First-principles data

| Formula | Symmetry | Case | Theory | Specific surface energy [J m⁻²] |
|---|---|---|---|---|
| PdNiGe<sub>2</sub> | P2<sub>1</sub>/m | (010) surface plane, film 3.5 angstroms in thickness | PBEsol | 1.31 |